r2SCAN+rVV10 gives the band of the symmetric C-H stretch of CH3 bonded to N (one mode per cell) at the reacting site after the step Si-H* + Hf(NEtMe)4 → Si-NEtMe* + HfH(NEtMe)3 on dimerized Si(100) slab (2×1 reconstruction, one terminal H per dimer atom) (1.2 nm² cell) (remark: not checked against measurements; this method's intensities are noisy on Si and Ge, and weak ones by twofold or more; the product may have lower forms) an infrared intensity (per cell, field normal to the surface) of 12 km/mol. DFT-PBEsol gives the band of the skeletal bend at CH bonded to two C and Hf (mixed with the bend of CH bonded to two C and Hf; skeletal bend at Hf bonded to five C, two N and O; the higher in wavenumber of 2 such; 2 modes per cell) at the reacting site after the step O-H* + HfCp(NMe2)3 → O-Hf(C5H5)(NMe2)2* + HNMe2 on α-cristobalite SiO2(101) with 4.9 single silanols per nm² (1.6 nm² cell) (remark: not checked against measurements; the product may have lower forms) an infrared intensity (per cell, field normal to the surface) of 0.5 km/mol.